| compound | symmetry | system | method | remark | formation energy [eV] |
|---|---|---|---|---|---|
| cubic NiSi2 | Fm-3m | neutral v_Ni defect, removed Ni referred to the pure element | r2SCAN+rVV10 on rescaled r2SCAN geometries | not checked against measurements | 2.49 |
| Nb4N3 | I4/mmm | neutral N vacancy, the lowest of the inequivalent N sites, removed N referred to the pure element | RPBE on rescaled r2SCAN geometries | not checked against measurements | 1.76 |